Task: estimate the r2SCAN on HSE06 geometries result for a F_O-Li_Ga pair in beta-Ga2O3 (charge +2, spin 3/2, on the Ga site with 4 O at a mean 1.84 Å and the O site with 4 Ga at a mean 2.01 Å, about Cs symmetry, nucleus: F with 1 Li at 1.79 Å and 1 Ga at 2.10 Å, part of the defect, 3.24 Å from the atom with the most spin) (remark: the ground state is unsure; in a test radical the isotropic part was over 25% off the all-electron value).
Answer: a_iso(¹⁹F) -5.07 MHz and ¹⁹F dipolar hyperfine coupling T (A∥ = A_iso + 2T) 2.05 MHz